Computed values

| compound | case | theory | remark | result |
|---|---|---|---|---|
| antimony-doped silicon (Fd-3m) with a substitutional dopant concentration of 9.2×10²⁰ cm⁻³ (1.85 at.%) | periodic neutral impurities, r2SCAN lattice of the undoped host | DFT (r2SCAN) | the same calculation in HSE06 missed its lab check | change in the electron optical mass on including SOC (rigid bands of the undoped host filled with as many electrons) 0.0 % |
| gas-phase WCl4(NH2) fragmenting into WCl3(NH2) and atomic chlorine | - | r2SCAN-D4//ωB97X-D3(BJ) | not checked against measurements | bond dissociation energy at 0 K 3.55 eV |
| the reaction Mo((CH3)3CN)2(NH3)* → Mo((CH3)3CN)(NH3)* + (CH3)3CN* on Mo/N-terminated β-Mo2N(001) | - | harmonic transition-state theory on optB88-vdW//rev-vdW-DF2 | the same calculation in rev-vdW-DF2 missed its lab check on barriers; the program warned about an electronic state | 200 °C forward rate constant, log10(k/s⁻¹) -2.3; 300 °C forward rate constant, log10(k/s⁻¹) 0.3; 400 °C forward rate constant, log10(k/s⁻¹) 2.0; log₁₀(k_−1/s⁻¹), reverse step, per site with θ = 1 for each reacting adsorbate, T = 300 °C 5.2 |
| gaseous SnBr2I⁻ | singlet, anion of: dibromoiodotin | ωB97X-D3(BJ) | - | vibrational zero-point energy 0.049 eV |